When an In atom (bonded to 5 O at 2.06 to 2.18 Å) in amorphous In-Ga-Zn oxide (In:Ga:Zn = 1:1:4) (defect-free, quenched sample 1) is calculated with r²SCAN with semicore states (remark: such values missed their lab check, which had only other elements; a learned potential made the glass), the C_Q (e²qQ/h) of ¹¹⁵In is 114 MHz.
When an In atom (neighbours O at 2.12, 2.13, 2.15, 2.22 and 2.26 Å; H at 1.83 Å; nearest metal Ga at 3.06 Å; 1.83 Å from the defect) at interstitial H (charge -1; as H on metal; nearest metals In at 1.8 Å, Ga at 2.3 Å, Ga at 2.9 Å, In at 3.0 Å and Ga at 3.2 Å) in a-In-Ga-O (cation ratio In:Ga = 1:1) is calculated with LAK on r²SCAN geometries (remark: such values missed their lab check, which had only other elements; a learned potential made the glass; usually not the lowest form at this charge), the C_Q (e²qQ/h) of ¹¹⁵In is -175 MHz and the η_Q is 0.40.
We ran LAK on r²SCAN geometries on an In atom (bonded to 5 O at 2.08 to 2.19 Å) in amorphous phase of InGaZnO₄ (3 K/ps quench) (pristine, quenched model 2) (remark: such values missed their lab check, which had only other elements; a learned potential made the glass) and found that its C_Q (e²qQ/h) of ¹¹⁵In is -137 MHz.
We ran HSE06 on r²SCAN geometries on an In atom (bonded to 6 O at 2.07 to 2.52 Å) in a-In-Ga-O (cation ratio In:Ga = 3:1) (pristine, quenched model 2) (remark: such values missed their lab check, which had only other elements; a learned potential made the glass; the sign means little, as η is near 1) and found that its C_Q (e²qQ/h) of ¹¹⁵In is -302 MHz.
We ran DFT (r2SCAN) on an In atom (bonded to 5 O; to 4 O without the defect; 2.43 Å from the defect) at interstitial H (charge -1; as a hydroxyl; nearest metals In at 2.4 Å, In at 2.6 Å, In at 2.6 Å, In at 2.9 Å and In at 3.0 Å) in a-In-Zn-O (cation ratio In:Zn = 5:1) (remark: such values missed their lab check, which had only other elements; a learned potential made the glass; it may ionize in a larger cell; metals trap two of the electrons, and in HSE06 such forms are almost never as stable as charge +1; includes a lasting rearrangement of the glass) and found that its C_Q (e²qQ/h) of ¹¹⁵In is -242 MHz and its η_Q is 0.87.
We ran HSE06 on r²SCAN geometries on an In atom (bonded to 5 O; 2.73 Å from the defect) at interstitial H (charge -1; as a hydroxyl; nearest metals In at 2.6 Å, Zn at 2.7 Å, In at 2.7 Å, In at 2.7 Å and Zn at 2.8 Å) in a-In-Zn-O (cation ratio In:Zn = 2:1) (remark: such values missed their lab check, which had only other elements; a learned potential made the glass; it may ionize in a larger cell; metals trap two of the electrons, and in HSE06 such forms are almost never as stable as charge +1) and found that its C_Q (e²qQ/h) of ¹¹⁵In is -232 MHz.
We ran r²SCAN with semicore states on an In atom (bonded to 5 O at 2.03 to 2.29 Å) in amorphous In-Ga-Zn-O (In:Ga:Zn = 2:2:1) (pristine, quenched model 5) (remark: such values missed their lab check, which had only other elements; a learned potential made the glass) and found that its C_Q (e²qQ/h) of ¹¹⁵In is -294 MHz.
We ran DFT (r2SCAN) on an In atom (bonded to 6 O at 2.10 to 2.32 Å) in a-In-Ga-O (cation ratio In:Ga = 1:5) (pristine, quenched model 2) (remark: such values missed their lab check, which had only other elements; a learned potential made the glass) and found that its C_Q (e²qQ/h) of ¹¹⁵In is 216 MHz and its η_Q is 0.66.
We ran DFT (r2SCAN) on an In atom (bonded to 6 O; 3.93 Å from the defect) at an O vacancy (charge 0; the missing O was bonded to 1 In and 2 Ga; nearest metals Ga at 1.6 Å, Ga at 1.7 Å, In at 2.2 Å, In at 3.3 Å and Ga at 3.5 Å) in a-In-Ga-O (cation ratio In:Ga = 1:2) (remark: such values missed their lab check, which had only other elements; a learned potential made the glass) and found that its C_Q (e²qQ/h) of ¹¹⁵In is -181 MHz and its η_Q is 0.86.
When an In atom (bonded to 6 O at 2.11 to 2.30 Å) in amorphous In-Ga-Zn oxide (In:Ga:Zn = 1:2:1) (defect-free, quenched sample 1) is calculated with LAK on r²SCAN geometries (remark: such values missed their lab check, which had only other elements; a learned potential made the glass), the C_Q (e²qQ/h) of ¹¹⁵In is -88 MHz.
When an In atom (neighbours O at 2.09, 2.10, 2.16, 2.17, 2.37 and 2.41 Å; nearest metal Ga at 3.14 Å; 2.84 Å from the defect) at interstitial H (charge +1; as a hydroxyl; nearest metals Ga at 2.7 Å, In at 2.8 Å, In at 2.8 Å, In at 2.8 Å and Zn at 2.9 Å) in amorphous In-Ga-Zn-O (In:Ga:Zn = 3:1:2) is calculated with HSE06 on r²SCAN geometries (remark: such values missed their lab check, which had only other elements; a learned potential made the glass; includes a lasting rearrangement of the glass), the C_Q (e²qQ/h) of ¹¹⁵In is 341 MHz and the η_Q is 0.20.
We ran DFT (r2SCAN) on an In atom (bonded to 6 O at 2.05 to 2.44 Å) in a-In-Ga-O (cation ratio In:Ga = 2:1) (pristine, quenched model 2) (remark: such values missed their lab check, which had only other elements; a learned potential made the glass) and found that its C_Q (e²qQ/h) of ¹¹⁵In is -216 MHz and its η_Q is 0.84.